DFT results

| Formula | Symmetry | Theory | Remark | Energy of mixing from HfWO4 and HfNbO4 in the Pc structure [meV/atom] |
|---|---|---|---|---|
| Hf2NbWO8 | P1 | MS2 | doubtful: it includes the strain energy of another functional's geometry | 1.608 |